Computed values

[DFT (r2SCAN)] Cu₄AlS₅ (I4̄), (231) facet: surface energy per unit area = 0.6 J/m²
[DFT (r2SCAN)] MnFeRu₂Ga₂ (P3̄m1), (112̄0) facet: surface energy per unit area = 1.9 J/m²
[r2SCAN+rVV10] Li₄CuAgSb₂ (I4̄2d), (110) facet: surface energy per unit area = 0.7 J/m²
[DFT (r2SCAN)] ScGaTi₂Sn₂Nb₂O₁₆ (P2), (011) facet: surface energy per unit area = 1.3 J/m²
[DFT (r2SCAN)] La₂SnTe (P4/mmm), (110) facet: surface energy per unit area = 0.5 J/m²
[DFT (r2SCAN)] Cs₄Pt₃S₅ (R3̄), (0001) facet: surface energy per unit area = 0.1 J/m²
[DFT (r2SCAN)] Mg2Zn3Ga (P63/mmc), (11-23) surface: surface energy per unit area = 0.9 J/m²
[DFT (r2SCAN)] SmNiB4 (I4/mmm), (211) surface, no spin: surface energy per unit area = 2.3 J/m²
[DFT (r2SCAN)] TiFe₄Co₂Al₂Si₃ (P3̄m1), (101̄3) facet, spin polarization neglected: surface energy per unit area = 2.6 J/m²
[DFT (r2SCAN)] Zr₃CuAu₅ (I4mm), (112) facet: surface energy per unit area = 1.4 J/m²
[DFT (r2SCAN)] KSr₂V₄Si₂N₁₁ (P4bm), (110) facet (remark: perhaps lowered by a distortion): surface energy per unit area = 1.4 J/m²
[r2SCAN+rVV10] Hg₂PoSe (Cmmm), (201) facet: surface energy per unit area = 0.2 J/m²
[DFT (r2SCAN)] thulium borate (P6̄2c), (101̄2) facet: surface energy per unit area = 1.3 J/m²
[DFT (r2SCAN)] Sc₃Zn₃O (Fd3̄m), (311) facet: surface energy per unit area = 1.6 J/m²
[DFT (r2SCAN)] Pt2Ga2O7 (C2/m), (20-1) surface: surface energy per unit area = 1.0 J/m²
[DFT (r2SCAN)] Ni₆Si₂B (P6̄2m), (213̄1) facet, spin polarization neglected: surface energy per unit area = 2.3 J/m²
[r2SCAN+rVV10] Bi₂Nb₃Te₅ (I4̄3m), (321) facet (remark: may be polar): surface energy per unit area = 1.1 J/m²
[DFT (r2SCAN)] Zr₃Os₄Al (R3̄m), (011̄5) facet: surface energy per unit area = 2.7 J/m²
[DFT (r2SCAN)] LiGa₂ (P6₃/mmc), (101̄2) facet: surface energy per unit area = 0.7 J/m²
[r2SCAN+rVV10] Cs₂MgGeTe₄ (C2/c), (112̄) facet: surface energy per unit area = 0.2 J/m²
[DFT (r2SCAN)] dicobalt phosphide (Fm3̄m), (210) facet, spin polarization neglected: surface energy per unit area = 2.5 J/m²
[r2SCAN+rVV10] Ag₃CuSi₂Te₆ (P1̄), (100) facet: surface energy per unit area = 0.3 J/m²
[DFT (PBEsol)] PrCr₂Si₂C (P4/mmm), (113) facet: surface energy per unit area = 1.9 J/m²
[r2SCAN+U] β-chromium phosphate, (111) facet: surface energy per unit area = 1.2 J/m²